ZrF₄ (β polymorph), (100) surface, ligand transfer F* + Zn(CH3)2 → CH3* + ZnF(CH3), which hands CH3 to a top Zr atom (originally bonded to 6 F), in-plane supercell area: 1.54 nm2
functional: r²SCAN+rVV10
length of the new C-Zr bond in the product: 2.17 Å